[r2SCAN on r2SCAN+rVV10 geometries] clean m-HfO2(-111), surface Hf atom (bonded to 6 O, and to O of the adsorbate; 1.3 Å below the adsorbate-free surface's top heavy atom) beside intact adsorbed EtOH, coverage 0.76 per nm²: Hf Bader charge (ground state) = 2.65 e, Bader charge of Hf with the core hole (hole charge included) = 2.79 e